Simulation summary

amorphous HfO2 slab terminated by 6.7 F per nm², inhibitor layer of butanethiol (bound by BuSH + F* → C4H9S* + HF), 1.19 nm² cell by ωB97M-V//r²SCAN+rVV10 (remark: r2SCAN+rVV10 missed its lab check on layers' densities and losses; one patch of a glass that a learned potential made; sensitive to the site; the slab has a lower form; this layer may not form) -> reaction energy per added molecule (from 0 to 0.8 per nm²) 0.00 eV, reaction energy per added molecule (from 0.8 to 1.7 per nm²) 0.21 eV, reaction energy per added molecule (from 1.7 to 2.5 per nm²) 0.13 eV, reaction energy per added molecule (from 2.5 to 3.3 per nm²) 0.56 eV
Pt2 adsorbed on single-layer 1T-SnS2, lowest form found, including any reaction with the surface by PBEsol (remark: the same calculation in r2SCAN+rVV10 missed its lab check; it reacts with the surface, and a lower structure may well be missing) -> binding energy per atom against isolated adatoms (positive if bound) 0.25 eV, energy per atom relative to the bulk metal 0.57 eV
Si0.5Ge0.5(100)-(2×1) surface, each dimer atom capped by one H, etch step (*Ge)(*GeH)(*Si)SiF + HF(g) → (*Ge)(*Si)SiF2 + *GeH2 (HF breaking the Si-Ge dimer bond), at a site where one Si atom starts bonded to F at 1.61, Si at 2.36, Ge at 2.39, Ge at 2.45 Å, 1.22 nm² cell by ωB97M-V//r²SCAN+rVV10 (remark: r2SCAN+rVV10 missed its lab check on barriers; one random arrangement of the alloy) -> activation barrier (from the adsorbed state) 1.52 eV, transition-state energy (relative to the separated reactants) 1.14 eV, reverse barrier 2.71 eV
the aqueous cleavage of the Si-H bond of Si(SiH3)(PH2)(OH)-H (a cluster model of silicon with phosphorus) by OH⁻, 3 further explicit waters, etchant at 1 mol/L, associative path by B3LYP-D4/C-PCM (remark: this method missed its lab check) -> Gibbs energy rise at 25 °C (between the two points that set ωB97M-V's barrier) 77.8 kJ/mol
5-layer stack of BN in Ab Ca Ab Bc Ca stacking, sites lettered from the bottom, anions in capitals by rev-vdW-DF2 with spin-orbit coupling (remark: not checked against measurements) -> valence band maximum relative to the vacuum above (at 0.98 of the way from Γ to K) -5.669 eV, share of the valence band maximum on layer 1 from the bottom 5 %, share of the valence band maximum on layer 2 from the bottom 93 %, share of the valence band maximum on layer 3 from the bottom 2 %, share of the valence band maximum on layer 4 from the bottom 0.00 %, share of the valence band maximum on layer 5 from the bottom 0.00 %
[B(C2H3O2)(OH)2] in water, trigonal planar, singlet, ligand bound by 1 carboxyl O; ligand, in any protonation state: acetate by ωB97M-V/SMD//B3LYP-D4 with no outer waters -> intrinsic atomic orbital charge on B 1.01 e, intrinsic atomic orbital charge on the acetate ligand -0.37 e, mean intrinsic atomic orbital charge per hydroxide ligand -0.32 e, intrinsic atomic orbital charge on the most positive H 0.427 e
bulk solid ZnCl2 in Pna21, etch reaction ZnCl2(s) + 2 Hacac(g) → Zn(acac)2(g) + 2 HCl(g) by RPBE//r²SCAN+rVV10 (remark: only r2SCAN+rVV10 has a lab check's verdict) -> overall reaction energy per atom removed 1.13 eV
wurtzite ZnO with Li on 4.17% of the cation sites and In on 4.17% of the cation sites, stress-free, one quasi-random Zn44Li2In2O48 cell by PBEsol (remark: not checked against measurements) -> lattice constant a 3.240 Å, lattice constant c 5.215 Å
clean β-Si3N4(0001) surface, C atom (in C3H8N; bonded to 3 H and N) of the adsorbed product of the step Hf(NEtMe)4 → Hf(NEtMe)3* + NEtMe*, coverage 0.67 per nm² by r²SCAN ΔSCF on r²SCAN+rVV10 geometries (remark: not checked against measurements; the surface is metastable, as it has a lower form; the product may have lower forms) -> core-level C 1s binding-energy shift (relative to C bonded to 3 H and N in gaseous Hf(NEtMe)4) -0.31 eV, initial-state part of the C 1s shift (relative to C bonded to 3 H and N in gaseous Hf(NEtMe)4) 0.63 eV, final-state (screening) part of the C 1s shift (relative to C bonded to 3 H and N in gaseous Hf(NEtMe)4) -0.94 eV
reaction SiIN(CH3)2* → SiN(CH3)2* + I* on C49-TiSi2(021) by non-spin-polarized r²SCAN+rVV10//rev-vdW-DF2 (remark: the same calculation in rev-vdW-DF2 missed its lab check; these minima needn't be the lowest) -> forward barrier from the local minimum just before the transition state 0.154 eV, reverse barrier from the local minimum just after the transition state 0.459 eV
a 5-atom Au cluster on Ti(0001), unreacted with the surface by PBEsol (remark: the same calculation in r2SCAN+rVV10 missed its lab check; the program warned about an electronic state; the slab's magnetism may be an artefact) -> energy of the heaped or upright form less the flat-lying form 1.57 eV
reaction Rh(cyclo[CH2CHCHCHCHCH])(MeCp)* → Rh(MeCp)* + cyclo[CH2CHCHCHCHCH]* on Rh(111) by harmonic transition-state theory on r²SCAN+rVV10//rev-vdW-DF2 (remark: the same calculation in rev-vdW-DF2 missed its lab check on barriers; the barrier may be too low, as DFT didn't follow the whole path; the barrier may be far too high, as the path may not begin at the reactant's lowest pose; the slab's lower magnetic state isn't used) -> log10 of the forward rate constant in s⁻¹ (200 °C) 6.1, log10 of the forward rate constant in s⁻¹ (300 °C) 7.3, log10 of the forward rate constant in s⁻¹ (400 °C) 8.2, log10 of the backward rate constant in s⁻¹ (300 °C, per site at unit coverages) 3.2
one Al atom on defect-free freestanding single-layer GaS by rev-vdW-DF2 on r²SCAN+rVV10 geometries (remark: the same calculation in r2SCAN+rVV10 missed its lab check) -> binding energy (at its deepest site, against the free atom, positive if bound) 1.00 eV, energy relative to the free atom (at the transition state for passing through) 0.62 eV
initially clean anatase TiO2(101) after adsorption of 5.2 HF/nm², reaction HF(g) → HF(surface, split or whole), 1.16 nm² cell by HSE06//r²SCAN+rVV10 (remark: not checked against measurements) -> mean reaction energy (from zero up to this coverage) -1.17 eV, mean reaction energy (from 3.4 per nm² up to this coverage) -1.24 eV
polar orthorhombic (Pca21) Hf0.5Zr0.5O2 with In on 12.5% of the cation sites and Ta on 12.5% of the cation sites, stress-free, one quasi-random Hf12Zr12In4Ta4O64 cell, single domain, axis 1 the long one and 3 along the polarization as counted from fluorite by PBEsol (remark: not checked against measurements) -> piezoelectric constant d33 -2.5 pm/V, piezoelectric constant d31 -5.7 pm/V, piezoelectric constant d32 -1.6 pm/V, piezoelectric constant d15 -4.3 pm/V, piezoelectric constant d24 8.1 pm/V, piezoelectric constant d33,f of a clamped film (along c) -4.55 pm/V
the aqueous reaction HF + SiH(GeH3)2(SiH3) → SiF(GeH3)2(SiH3) + H2, undissociated molecules at 1 mol/L in pure water, no explicit solvent by r²SCAN-D4/SMD//B3LYP-D4 (remark: checked against only a few measurements; the continuum hydrates HF too weakly) -> Gibbs energy of reaction at 25 °C -74.4 kJ/mol
gallium(III) nitride, defect pair of a Ga monovacancy and Ga-site Mn, net spin 3 μB at charge -2 and 4 μB at charge -3 by HSE06 -> mass-weighted displacement ΔQ between the charge states (-2/-3) 1.54 amu^½ Å, largest displacement of an atom between the charge states (-2/-3) 0.17 Å
amorphous multicomponent oxide with In, Ga and Zn cations in a mole ratio of 3:1:1, In atom (bonded to 5 O; 3.52 Å from the defect) at an O vacancy (charge +2; the missing O was bonded to 3 In; nearest metals In at 2.6 Å, In at 2.6 Å, In at 2.7 Å, In at 3.1 Å and In at 3.5 Å) by LAK on r²SCAN geometries (remark: such values missed their lab check, which had only other elements; a learned potential made the glass) -> quadrupole coupling C_Q of ¹¹⁵In -166 MHz
gaseous TiFCl3, name: trichlorofluorotitanium by ωB97M-V without VV10//ωB97X-D3(BJ) -> dipole moment 0.22 D
Si dangling bond bonded to two Si atoms and one O atom near the SiO2/strained Si0.75Ge0.25(001) interface, Si0.75Ge0.25 at the in-plane lattice constant of Si, 0.7 Å into the Si0.75Ge0.25 from interface 2, total charge 0, reaction: Si• + HF → Si-F + H by RPBE (remark: one path at one site in one model; the released atom ends up bonded, not free; not checked against measurements) -> energy of the initial state relative to the neutral dangling bond alone and HF in the gas 0.84 eV, energy of the transition state relative to the neutral dangling bond alone and HF in the gas 1.52 eV, energy of the final state relative to the neutral dangling bond alone and HF in the gas 0.01 eV, reaction energy from separated reactants to separated products 0.64 eV
Y-doped wurtzite Al0.75Sc0.25N with Y on 4.17% of cation sites, stress-free, one quasi-random Al34Sc12Y2N48 cell, uniform polarization reversal through the layered hexagonal structure by LDA (remark: not checked against measurements) -> switching barrier 88.7 meV per formula unit, energy of the reversed state relative to the start, with the dopants left in place 7.2 meV per formula unit
MgSiO3 (amorphous), reaction Mg-O + H2O → Mg-OH + H-O of one molecule with one Mg-O bond, mean over 3 typical bonds by PBE0-D3(BJ) on r²SCAN+rVV10 geometries (remark: the same calculation in r2SCAN+rVV10 missed its lab check on reaction energies; a learned potential made the glass; the search is unsure in glasses with a metal; many such bonds gave no path; at some sites the attacked bond doesn't fully break; at some sites the product is barely a minimum) -> reaction energy (from the free gas and the empty glass, negative if favourable) 0.54 eV
gas-phase reaction Pb(OtBu)4 → Pb(OH)(OtBu)3 + Me2C=CH2 by ωB97M(2)//ωB97M-V (remark: not checked against measurements) -> activation enthalpy at 298 K (one step) 232.5 kJ/mol
Be-doped wurtzite ZnO with Be on 25% of cation sites, (0001) film at -1% biaxial strain, one quasi-random Zn36Be12O48 cell by r²SCAN+rVV10 (remark: not checked against measurements) -> electromechanical coupling kt² 3.5 %